We ran PBEsol on a 2-atom Ru cluster on β-Si3N4(10-10) with 4.5 NH2 and 4.5 NH per nm² (unreacted with the surface) (remark: the same calculation in r2SCAN+rVV10 missed its lab check; may include a change of the surface itself; a lower flat form between the capping groups may have been missed) and found that its energy of the heaped or upright form less the flat-lying form is 0.04 eV.
We ran HSE06+D3(BJ)//r2SCAN+rVV10 on a 4-atom Cu cluster on bare Si(100), with buckled dimers (p(2×2)) (unreacted with the surface) (remark: the same calculation in r2SCAN+rVV10 missed its lab check; an atom lies within the surface) and found that its energy of the heaped or upright form less the flat-lying form is 0.66 eV.
We ran PBEsol on 4-atom Sn nucleus on a Cu(111) substrate (unreacted with the surface) (remark: the same calculation in r2SCAN+rVV10 missed its lab check; a larger cell may hold a lower, longer shape) and found that its energy of the heaped or upright form less the flat-lying form is 1.07 eV.
We ran PBEsol on a 2-atom Ag cluster on TiN(111), with a full layer of F in the places of the next N (unreacted with the surface) (remark: the same calculation in r2SCAN+rVV10 missed its lab check; an idealized termination) and found that its energy of the heaped or upright form less the flat-lying form is -0.05 eV.
When a 6-atom Ag cluster on Pt(111) (unreacted with the surface) is calculated with PBEsol (remark: the same calculation in r2SCAN+rVV10 missed its lab check), the energy of the heaped or upright form less the flat-lying form is 0.66 eV.
When Rh6 supported on trimethylsilylated α-cristobalite SiO₂(101) with OSiMe3 and OH surface densities of 2.4 and 2.4 nm⁻², respectively (unreacted with the surface) is calculated with r2SCAN+rVV10 (remark: this method missed its lab check; may include a change of the surface itself; an atom lies within the surface; the flat form isn't level), the energy of the heaped or upright form less the flat-lying form is -2.13 eV.
We ran HSE06+D3(BJ)//r2SCAN+rVV10 on the m-HfO₂(1̄11)-supported Mn_4 cluster (bare support) (unreacted with the surface) (remark: the same calculation in r2SCAN+rVV10 missed its lab check; the program warned about an electronic state; its magnetic state differs between methods) and found that its energy of the heaped or upright form less the flat-lying form is 0.24 eV.
When a cluster of 4 Re atoms on a WSe₂ monolayer (unreacted with the surface) is calculated with r2SCAN+rVV10 (remark: this method missed its lab check), the energy of the heaped or upright form less the flat-lying form is -0.40 eV.
When a 6-atom Pt cluster on Ir(111) (unreacted with the surface) is calculated with PBEsol (remark: the same calculation in r2SCAN+rVV10 missed its lab check; a larger cell may hold a lower, longer shape), the energy of the heaped or upright form less the flat-lying form is 1.11 eV.
We ran r2SCAN+rVV10 on a 5-atom Al cluster on monolayer MoS2 (unreacted with the surface) (remark: this method missed its lab check; a larger cell may hold a lower, longer shape) and found that its energy of the heaped or upright form less the flat-lying form is 0.10 eV.
We ran PBEsol on 3-atom Ag nucleus on a W(110) substrate (unreacted with the surface) (remark: the same calculation in r2SCAN+rVV10 missed its lab check; the heaped form may be barely stable, or a saddle) and found that its energy of the heaped or upright form less the flat-lying form is 1.37 eV.
When a 6-atom Rh cluster on bare α-Al2O3(0001) (unreacted with the surface) is calculated with PBEsol (remark: the same calculation in r2SCAN+rVV10 missed its lab check; the flat form isn't level), the energy of the heaped or upright form less the flat-lying form is 0.26 eV.